{"formula": "Zn3Sb2", "sg": "Pn-3m", "case": "at 4 GPa", "xc": "DFT (PBEsol)", "average volume per atom [Å³/atom]": 22.8}
{"formula": "NbMoN₂", "sg": "P4/mmm", "xc": "BLYP", "D(E) averaged from about 0.2 eV below to about 0.2 eV above EF [states/eV per atom]": 0.607}
{"formula": "chromium disulfide (CrS₂)", "sg": "Fd3̄m", "xc": "PET-OMat-S (machine-learned potential)", "formation energy per atom [eV per atom]": -0.53}
{"formula": "lithium scandium oxide (LiScO₂)", "sg": "P4₁2₁2", "xc": "rigid-ion Morse (force field)", "C44 [GPa]": 19.89, "Poisson's ratio νH in the Hill approximation": 0.398}
{"formula": "Sr₂BaPAs", "sg": "P4mm", "xc": "DFT (PBE)", "remark": "without LO-TO splitting", "ω_max(Γ) [cm^-1]": 247}
{"formula": "Bi₂Ca₂Sr₂O", "sg": "Imm2", "xc": "DFT (PBE)", "remark": "doubtful", "electron effective mass [m₀]": 0.10}
{"formula": "Zn₄CdS₅", "sg": "R3m", "xc": "WC", "electron effective mass [m₀]": 0.15}
{"formula": "Zn₂SSe", "sg": "P3m1", "case": "biaxially strained by -1.6% in the (0001) plane", "xc": "HSE06 hybrid DFT", "computed Eg (direct) [eV]": 2.618}
{"formula": "FeMnSc₂Si₂", "sg": "P4̄m2", "xc": "SevenNet-l3i5 (machine-learned potential)", "C44 [GPa]": 28.49}
{"formula": "AlScBi₂O₆", "sg": "P4/mmm", "case": "6 GPa", "xc": "PBE0", "computed VBM–CBM gap [eV]": 2.61}
{"formula": "CrHfSr₂O₆", "sg": "P4/mmm", "xc": "PET-OMat-S (machine-learned potential)", "lowest q = 0 optical phonon frequency ν_opt (minus sign if imaginary) [cm^-1]": -124.0}
{"formula": "Zr2AgCuSi4", "sg": "P-4m2", "case": "+1% uniaxial strain along [110], other dimensions held", "xc": "DFT (PBEsol)", "computed VBM–CBM gap [eV]": 0.00}